Simulation summary

C2H6 adsorbed on chlorinated monoclinic HfO2(-111), with 2.3 terminal Cl and 6.9 bridging Cl per nm², coverage 0.76 per nm², intact by r²SCAN+rVV10 -> shortest non-bonded adsorbate H to surface Hf distance 3.62 Å, largest C-H bond length change upon adsorption 0.002 Å, largest change in d(C–C) from the free to the adsorbed molecule 0.000 Å
surface reaction RhF₆_ads → RhF₅_ads + F_ads on Rh(111) with 6.0 × 10¹⁴ cm⁻² of preadsorbed CH₃, A = 1.01 nm² by harmonic transition-state theory on optB88-vdW//rev-vdW-DF2 (remark: the same calculation in rev-vdW-DF2 missed its lab check on clean surfaces' barriers; the search may have missed a lower arrangement of the layer; may be too fast, as any rise to the separated fragments isn't counted) -> log10 of the forward rate constant in s⁻¹ at 200 °C 6.1, log10 of the forward rate constant in s⁻¹ at 300 °C 7.2, log10 of the forward rate constant in s⁻¹ at 400 °C 8.0
rock salt ZnO with Li on 8.33% of the cation sites and Al on 8.33% of the cation sites, stress-free, one quasi-random Zn40Li4Al4O48 cell by HSE06 on r²SCAN+rVV10 geometries (remark: this method missed its lab check) -> calculated E_gap (counting any defect levels) 3.14 eV
cleavage of the Si–N bond of the silicon nitride cluster model Si(OH)₃-NH₂ by HF in aqueous solution, with 2 extra explicit water molecules and 1 M etchant, via an associative route by ωB97M-V/SMD//B3LYP-D4 (remark: this method missed its lab check) -> Gibbs energy change ΔG for forming the prereaction complex from the separated reactants at 25 °C 3.5 kJ/mol, G_rel of the 1st TS (forming Si–F bond, 25 °C, zero at separated reactants) 18.8 kJ/mol, ΔG of the adduct intermediate with respect to the separate reactants at 25 °C -47.8 kJ/mol, G_rel(TS2) at 25 °C (Si–N bond rupture, isolated reactants = 0) -25.9 kJ/mol, Gibbs free energy of the product complex relative to the separated reactants at 25 °C -50.3 kJ/mol
GaP (space group F-43m, #216), Li in an interstitial site at the P core of the perfect 60° dislocation, Burgers vector 1/2⟨110⟩, line along ⟨110⟩, glide plane (111), core structure: glide set, with a 5/7 ring and a single period, one defect per 15.4 Å of line by HSE06 on r²SCAN geometries (remark: not checked against measurements) -> most stable charge state at the dislocation core with the Fermi level at mid-gap 1 e, equilibrium charge state q in the bulk for EF = E_VBM + Eg/2 1 e
ordered Hf₀.₅Zr₀.₅O₂ (space group P2₁, #4), selenium-for-oxygen substitution (Se(O)), ordered alloy, 2a site coordinated by 2 Zr, 1 Hf and 1 O at an average distance of 2.21 Å by r²SCAN with HSE06 band edges (remark: a further charge may be stable) -> maximum stable charge state, q_max 4 e, lowest stable charge state 0.00 e
gas-phase dissociative electron attachment e⁻ + HfH(NMe2)2 → HfH(NMe2) + NMe2⁻ by B2GP-PLYP-D3(BJ)//ωB97X-D3(BJ) (remark: not checked against measurements; the spin-orbit correction may lower a closed shell slightly too much) -> thermodynamic threshold energy at 0 K 3.62 eV
wurtzite AlN (space group P63mc), Sr on Al's site, charge +1, spin 1, about Cs symmetry, nucleus: Sr with 5 N at 2.28 to 2.90 Å, part of the defect, 2.3 Å from the atom with the most spin by r²SCAN on HSE06 geometries (remark: the isotropic part lacks core polarization) -> ⁸⁷Sr Fermi contact constant a -16.6 MHz, ⁸⁷Sr anisotropic hyperfine coupling b (A∥ = a + 2b) -5.54 MHz
a-SiO₂ terminated by OH at an areal density of 4.1 nm⁻², band of the Si-O stretch of OH bonded to Si (mixed with the bend of OH bonded to Si; motion of the slab's own bonds; the higher in wavenumber of 2 such; one mode per cell) at the reacting site before the step O-H* + Si(nPr)(OMe)3 → O-Si(OMe)3* + C3H8, simulation cell of 1.5 nm² by rev-vdW-DF2 (remark: not checked against measurements; one small patch, and a learned potential made the glass) -> IIR per cell (E ⊥ surface) 0.0 km/mol
(100)-oriented Si slab with a 2×1 reconstruction and every dimer atom singly terminated by H, one impact of a neutral 50 eV Ar atom, incident at 55° from the normal, on a line that passes 1.07 Å from H 1.4 Å above the top and 1.85 Å from Si at the top, slab at 0 K, depths below the host's highest atom, negative above it by r²SCAN molecular dynamics (remark: one trajectory, not a mean) -> shortest projectile–atom distance in the 184.9 fs snapshot 3.05 Å
HfO₂ on SiO₂ (both amorphous), Hf atom (bonded to 6 O at 2.01 to 2.22 Å; 4.2 Å from the defect's centre; 1.5 Å into the amorphous HfO2 from the interface) at interstitial O (charge -2; 0.3 Å into the amorphous SiO2 from the interface) in a stack by PBEsol ΔSCF on HSE06 geometries (remark: atoms' shifts narrowly missed their lab check; one small model of the interface; includes a wider rearrangement of the stack; atoms move off their sites; the frozen core made Hf's shifts 21% too large in test molecules) -> Hf 4f XPS peak shift toward higher binding energy from the average position inside the amorphous HfO₂ before the defect is introduced -0.45 eV, Hf 4f ΔBE (initial-state part, ref. mean BE inside a-HfO₂ without the defect) -0.61 eV, Hf 4f binding energy shift arising from final-state effects, relative to the average line inside the amorphous HfO₂ in the absence of the defect 0.16 eV
amorphous In2O3, In atom (with a share of the trapped electrons; neighbours O at 2.05, 2.13 and 2.23 Å; nearest metal In at 3.00 Å; 4.37 Å from the defect) at interstitial H (charge -1; as a hydroxyl; nearest metals In at 2.3 Å, In at 2.6 Å, In at 2.7 Å, In at 2.9 Å and In at 3.0 Å) by r2SCAN (remark: such values missed their lab check, which had only other elements; a learned potential made the glass; metals trap two of the electrons, and in HSE06 such forms are almost never as stable as charge +1; includes a lasting rearrangement of the glass) -> ¹¹⁵In NQCC (C_Q) -286 MHz, EFG asymmetry parameter η 0.58
ordered GeSe₀.₇₅S₀.₂₅ (space group P-1, #2), tin-for-sulfur substitution (Sn(S)), ordered phase of the alloy by r²SCAN+rVV10 with HSE06 band edges (remark: a lower state may be missing; a charge may not be stable) -> E(−/0) - E_VBM 0.72 eV, E_CBM - E(−/0) 0.74 eV, E(2−/−) - E_VBM 0.82 eV, E_CBM - E(2−/−) 0.64 eV
4H-CSi, phosphorus-beryllium pair (P(C)–Be(Si)), 4H phase, S = 1/2 center at the Si h site and C k site, net charge 0 e, local symmetry close to C1 by HSE06 -> total spin population on the Be atoms 0.06 electrons, total spin population on the C atoms 0.59 electrons, total spin population on the P atoms 0.25 electrons, total spin population on the Si atoms 0.09 electrons
fragmentation of surface-bound Ti(CH₃)Cl₃ into TiCl₃ and CH₃ adsorbates on Al-terminated Al₃Ti(110) after preadsorption of 10.7 × 10¹⁴ C atoms/cm², A = 1.4 nm² by optB88-vdW//rev-vdW-DF2 (remark: the same calculation in rev-vdW-DF2 missed its lab check on clean surfaces' barriers; the layer has a lower arrangement that the search missed; the surface itself rearranges; counts from the reactant's rearranged layer; the top may be too high, as its layer is in a higher form than the reactant's; may include a further rebuilding of the surface; any barrier to entering the layer is left out) -> apparent activation barrier, referenced to the gas-phase reactant -3.42 eV
iron adatom on a free-standing trigonal-prismatic (2H) MoTe₂ monolayer by HSE06 (remark: a charge is only barely stable) -> preferred charge state when the Fermi level lies at the middle of the band gap 1 e, highest thermodynamically stable charge state 1 e, most negative stable charge state -1 e
sapphire (Al₂O₃), beryllium-for-aluminum substitution (Be(Al)), +2 charge state, S = 3/2, symmetry close to C3 by DD-PBE0 on HSE06 geometries -> total spin population on the Al atoms -0.06 electrons, total spin population on the Be atoms -0.01 electrons, total spin population on the O atoms 3.07 electrons
the reaction SiHCl3* → SiHCl2* + Cl* on Si-terminated tetragonal WSi2(112) precovered with 12.9 O per nm², 1.24 nm² cell by optB88-vdW//rev-vdW-DF2 (remark: the same calculation in rev-vdW-DF2 missed its lab check on clean surfaces' barriers; the surface itself rearranges; may include a further rebuilding of the surface; the barrier may be too low, as DFT didn't follow the whole path; it binds differently on the clean surface) -> ΔEa,app (covered − clean), with gas-phase reference states 0.60 eV
borophosphosilicate glass with three B and two P to 14 Si (modelled as Si28B6P4O75), reaction Si-O + HCl → Si-Cl + H-O of one molecule with one Si-O bond, at one 1.61 Å bond picked as typical, with the attacked Si bonded to 4 O, and the leaving O to 2 Si at an angle of 150° to the bond by rev-vdW-DF2 on r²SCAN+rVV10 geometries (remark: the same calculation in r2SCAN+rVV10 missed its lab check on reaction energies; the glass is a bond-switching model) -> overall reaction energy from the free gas molecule and guest-free glass to the product (negative if downhill) 0.98 eV
gas-phase dissociative ionization e⁻ + Pt(MeCp)Me2(NH2) → PtMe2(NH2)⁺ + MeCp + 2 e⁻ by PBE0-D3(BJ)//ωB97X-D3(BJ) (remark: not checked against measurements) -> thermodynamic threshold energy at 0 K 9.76 eV
a-In–Ga–Zn–O with cation ratio In:Ga:Zn = 3:2:1, O atom (bonded to 1 In, 2 Ga and 1 Zn; 3.03 Å from the defect) at interstitial H (charge -1; as a hydroxyl; nearest metals Ga at 2.4 Å, Ga at 2.5 Å, Zn at 2.5 Å, In at 2.7 Å and In at 2.7 Å) by r2SCAN (remark: such values missed their lab check; a learned potential made the glass; it may ionize in a larger cell; metals trap two of the electrons, and in HSE06 such forms are almost never as stable as charge +1) -> ¹⁷O quadrupole coupling constant (C_Q) -2.67 MHz, EFG asymmetry parameter η 0.75
Co (space group Fm-3m, #225), fully relaxed (111)[11-2] shear deformation by PBEsol -> minimum phonon frequency over q-points commensurate with a small supercell at a shear strain of 7% (excluding acoustic modes at Γ, imaginary given as negative) 2.03 THz
O vacancy close to the SiO₂/Si₀.₂₅Ge₀.₇₅(001) interface, with unstrained Si₀.₂₅Ge₀.₇₅, distance to interface 1 = 4.0 Å, in a-SiO₂, Si coordination number 2 by HSE06 (remark: one site in one model; one charge is only metastable; this method missed its lab check; includes rebonding) -> ΔQ (+1/0) 12.9 amu^½ Å
Y–O bond cleavage in Y(OH)₂(H₂O)-OY(OH)₂(H₂O) (a cluster model of Y₂O₃) by HF together with H₃O⁺ in aqueous solution, 3 additional explicit water molecules, 1 M preassociated etchant, incoming ligand binds to the metal first by r²SCAN-D4/SMD//B3LYP-D4 (remark: this method missed its lab check; the metal has fewer neighbors than in many solids, so may react far more easily than its film; the metal may hold too few waters; ωB97M-V's barriers on metals are below measured ones; forms with a further bridge, which can be much lower, were left out) -> Gibbs free energy barrier at 25 °C (largest rise from the reactants or any preceding minimum) 38.1 kJ/mol, per-bond log10 TST rate (rate in s⁻¹) for 1 M preassociated etchant at T = 25 °C 6.1
(100) germanium with a 2×1 dimer reconstruction and every dimer atom singly H-terminated, etch step Br2(g) → Br (on a further H) + Br (on the site's own Ge and its neighbour Ge), with the surface's Ge-Ge (the named bond) and Ge-H parted, which frees HBr (the first reaction of Br2 near the Ge-Ge dimer bond of (*Ge)2(*GeH)GeBr), in-plane cell area of 1.28 nm² by HSE06-D3(BJ)//r²SCAN+rVV10 (remark: its k-points omit Γ, so the gap may be too wide) -> calculated band gap of the thin slab before the reaction step, including surface states 1.75 eV, highest occupied level of the slab relative to the vacuum level before reaction -5.41 eV, vacuum-aligned LUMO level of the starting slab -3.66 eV, calculated thin-slab band gap including surface states at the transition state 1.25 eV, calculated band gap of the thin slab with adsorbed products, including surface states 1.79 eV
additional calcium atom in the amorphous ZrO₂ matrix, q = +2, average of the lowest-energy sites of the cells by r2SCAN (remark: this method missed its lab check; a learned potential made the glass) -> dNN of Ca 2.20 Å
gas-phase protolysis Si(CH3)4 + CH3C(O)OH → Si(CH3)3(OC(CH3)(O)) + CH4 by PW6B95-D3(BJ)//ωB97X-D3(BJ) -> 298 K reaction enthalpy -110.2 kJ/mol
Al₂O₃ on InGa₃Zn₂O₈ (both amorphous), O atom (bonded to 3 Al at 1.78 to 1.81 Å; 2.6 Å from the defect's centre; 5.3 Å into the amorphous Al2O3 from the other interface) at an O vacancy with added N (charge -1; 5.4 Å into the amorphous Al2O3 from the interface) in a stack by r²SCAN ΔSCF on HSE06 geometries (remark: atoms' shifts narrowly missed their lab check; one small model of the interface; includes a wider rearrangement of the stack) -> O 1s core-level shift relative to the same atom in the defect-free structure -0.35 eV
wurtzite GaN, zinc-boron pair (Zn(Ga)–B(Ga)), charge 0, spin 1/2, about C1 symmetry, nucleus: Ga with 4 N at 1.94 to 1.96 Å, 3.5 Å from the atom with the most spin by r²SCAN on HSE06 geometries -> ⁶⁹Ga quadrupolar coupling constant CQ 3.59 MHz, spin-up minus spin-down electron count in the atom's Voronoi cell -0.002 electrons
θ-TaN(0001), with a full layer of NH in the places of the next N, C atom (in C3H9Si; bonded to 3 H and Si; one of 3 alike) of the adsorbed product of the step N-H* + SiMe3(NMe2) → N-SiMe3* + HNMe2, areal coverage of 1.12 per square nanometer by r²SCAN ΔSCF on r²SCAN+rVV10 geometries (remark: not checked against measurements; an idealized termination; the program warned about the relaxation's electronic state; the slab is probably too thin, so it may be 0.4 eV off; the product may have lower forms) -> initial-state C 1s CLS (ref.: C bonded to 3 H and Si in gas-phase DMATMS, work function Φ of the adsorbate-free surface added) -0.55 eV
amorphous In-Zn-O with In:Zn = 2:1, O atom (bonded to 3 In and 1 Zn; 3.95 Å from the defect) at interstitial H (charge -1; as H on metal; nearest metals Zn at 1.8 Å, In at 1.9 Å, Zn at 2.3 Å, Zn at 2.9 Å and In at 3.5 Å) by HSE06 on r²SCAN geometries (remark: such values missed their lab check; a learned potential made the glass; usually not the lowest form at this charge) -> ¹⁷O quadrupole coupling constant (C_Q) -2.49 MHz
amorphous In-Ga-O with In:Ga = 1:1, O atom (bonded to 2 In and 2 Ga at 1.89 to 2.31 Å), defect-free, melt-quenched sample 8 by HSE06 on r²SCAN geometries (remark: such values missed their lab check; a learned potential made the glass; the sign means little, as η is near 1) -> ¹⁷O quadrupole coupling constant (C_Q) 3.02 MHz